isolated neutral Au–Au atom pair, state: lowest found, energy reference: free atoms
functional: scalar-relativistic Hartree-Fock
remark: not checked against measurements
interaction energy (0.45 Å apart): 8163.2 eV
interaction energy (0.5 Å apart): 5654.1 eV
interaction energy (0.6 Å apart): 2937.1 eV
interaction energy (0.7 Å apart): 1645.4 eV
interaction energy (0.8 Å apart): 961.8 eV
interaction energy (0.9 Å apart): 581.4 eV